DFT results

elemental silicon (Si), substitutional Sc (Sc_Si), most favourable atomic arrangement for each defect charge; HSE06; isotropic principal value of the elastic dipole (positive if it expands the crystal) (charge -1, Fermi level at the valence band top): 9.4 eV
C in Fd-3m, Au on C's site, in its lowest form at each charge; DD-r2SCAN; isotropic principal value of the elastic dipole (positive if it expands the crystal) (charge 0): 45.5 eV
zinc-blende GaP in F-43m, interstitial Mg, in the lowest form on its migration path; r2SCAN (remark: not checked against measurements); isotropic principal value of the elastic dipole (positive if it expands the crystal) (charge +2, Fermi level at the valence band top): 11.0 eV
hcp Co in P63/mmc, Ta on Co's site; PBEsol (remark: the same calculation in RPBE missed its lab check); isotropic principal value of the elastic dipole (positive if it expands the crystal): 8.5 eV
Ta in Im-3m, Ru on Ta's site; r2SCAN (remark: the same calculation in PBEsol missed its lab check); isotropic principal value of the elastic dipole (positive if it expands the crystal): -7.0 eV
zinc-blende ZnS in F4̄3m, cubic, Ge atom occupying a Zn lattice site (Ge_Zn), most favourable atomic arrangement for each defect charge; r2SCAN (remark: not checked against measurements); isotropic principal value of the elastic dipole (positive if it expands the crystal) (charge +1, Fermi level at the valence band top): 5.3 eV
cubic boron monoarsenide in F4̄3m, cubic, Co atom occupying a B lattice site (Co_B), most favourable atomic arrangement for each defect charge; DD-r2SCAN (remark: not checked against measurements); isotropic principal value of the elastic dipole (positive if it expands the crystal) (charge -1, Fermi level at the valence band top): 11.2 eV
β-nickel monoaluminide, Ti atom occupying an Al lattice site (Ti_Al); r2SCAN (remark: not checked against measurements); isotropic principal value of the elastic dipole (positive if it expands the crystal): 3.7 eV
nickel (Ni), B interstitial defect (Bᵢ), in the most stable geometry along its diffusion pathway; RPBE (remark: this method missed its lab check); isotropic principal value of the elastic dipole (positive if it expands the crystal): 9.5 eV
elemental rhodium (Rh), N interstitial defect (Nᵢ), in the most stable geometry along its diffusion pathway; RPBE (remark: the same calculation in PBEsol missed its lab check); isotropic principal value of the elastic dipole (positive if it expands the crystal): 13.1 eV
zinc-blende boron nitride, Fe atom occupying a B lattice site (Fe_B), most favourable atomic arrangement for each defect charge; DD-r2SCAN (remark: not checked against measurements); isotropic principal value of the elastic dipole (positive if it expands the crystal) (charge +1, Fermi level at the valence band top): 19.2 eV
gallium monoarsenide (GaAs), Si atom occupying an As lattice site (Si_As), most favourable atomic arrangement for each defect charge; DD-r2SCAN; isotropic principal value of the elastic dipole (positive if it expands the crystal) (charge -1, Fermi level at the valence band top): -0.3 eV
wolfram (W), substitutional Ti (Ti_W); r2SCAN (remark: the same calculation in PBEsol missed its lab check); isotropic principal value of the elastic dipole (positive if it expands the crystal): -1.1 eV
metallic silver (Ag), Ni-vacancy complex (Ni_Ag–V_Ag), in the most stable geometry along its diffusion pathway; RPBE (remark: a rival form or path lies close; the same calculation in PBEsol missed its lab check); isotropic principal value of the elastic dipole (positive if it expands the crystal): -5.8 eV
indium monophosphide (InP), Cl atom occupying a P lattice site (Cl_P), most favourable atomic arrangement for each defect charge; HSE06; isotropic principal value of the elastic dipole (positive if it expands the crystal) (charge +2, Fermi level at the valence band top): 6.8 eV
NiSi2 in Fm-3m, P on Si's site; PBEsol (remark: not checked against measurements); isotropic principal value of the elastic dipole (positive if it expands the crystal): 1.1 eV
magnesium monoxide (MgO), Pt atom occupying a Mg lattice site (Pt_Mg), most favourable atomic arrangement for each defect charge; r2SCAN (remark: the supercell may bias an open shell's anisotropy; not checked against measurements); isotropic principal value of the elastic dipole (positive if it expands the crystal) (charge 0): 8.0 eV
Mo in Im-3m, Ti on Mo's site; r2SCAN (remark: the same calculation in PBEsol missed its lab check); isotropic principal value of the elastic dipole (positive if it expands the crystal): -0.4 eV
germanium (Ge), substitutional Cu (Cu_Ge), most favourable atomic arrangement for each defect charge; HSE06 (remark: the spin is unsure); isotropic principal value of the elastic dipole (positive if it expands the crystal) (charge 0): -1.1 eV
zinc-blende SiGe in F4̄3m, cubic, Cd atom occupying a Si lattice site (Cd_Si), atomically ordered alloy, global-minimum geometry for each charge state q; HSE06 (remark: not checked against measurements); isotropic principal value of the elastic dipole (positive if it expands the crystal) (charge -2, Fermi level at the valence band top): 6.4 eV
B2 ruthenium monoaluminide in Pm3̄m, cubic, Zn atom occupying a Ru lattice site (Zn_Ru); r2SCAN (remark: not checked against measurements); isotropic principal value of the elastic dipole (positive if it expands the crystal): 2.3 eV
cubic tantalum(IV) carbide, Sb atom occupying a Ta lattice site (Sb_Ta); RPBE (remark: not checked against measurements); isotropic principal value of the elastic dipole (positive if it expands the crystal): 11.1 eV
aluminium (Al), substitutional Ga (Ga_Al); RPBE (remark: the same calculation in PBEsol missed its lab check); isotropic principal value of the elastic dipole (positive if it expands the crystal): 0.8 eV
rock-salt zirconium(III) nitride in Fm3̄m, cubic, Zr monovacancy (V_Zr); r2SCAN (remark: not checked against measurements); isotropic principal value of the elastic dipole (positive if it expands the crystal): -5.2 eV
iridium (Ir), substitutional Mo (Mo_Ir); PBEsol (remark: this method missed its lab check); isotropic principal value of the elastic dipole (positive if it expands the crystal): 2.0 eV
α-calcium difluoride, F monovacancy (V_F), most favourable atomic arrangement for each defect charge; HSE06 (remark: not checked against measurements); isotropic principal value of the elastic dipole (positive if it expands the crystal) (charge +1, Fermi level at the valence band top): 0.3 eV
rock-salt TiC in Fm-3m, Mn on Ti's site; PBEsol (remark: not checked against measurements); isotropic principal value of the elastic dipole (positive if it expands the crystal): -5.5 eV
copper (Cu), substitutional Fe (Fe_Cu); RPBE (remark: the same calculation in PBEsol missed its lab check); isotropic principal value of the elastic dipole (positive if it expands the crystal): 0.5 eV
platinum (Pt), substitutional Cd (Cd_Pt); RPBE (remark: the same calculation in PBEsol missed its lab check); isotropic principal value of the elastic dipole (positive if it expands the crystal): 4.8 eV
3C-SiC in F-43m, Cl on C's site, in its lowest form at each charge; DD-r2SCAN (remark: not checked against measurements); isotropic principal value of the elastic dipole (positive if it expands the crystal) (charge +3, Fermi level at the valence band top): 15.2 eV
titanium(III) nitride (TiN), S atom occupying a N lattice site (S_N); r2SCAN (remark: not checked against measurements); isotropic principal value of the elastic dipole (positive if it expands the crystal): 20.7 eV
gold (Au), substitutional Hf (Hf_Au); PBEsol (remark: this method missed its lab check); isotropic principal value of the elastic dipole (positive if it expands the crystal): 3.2 eV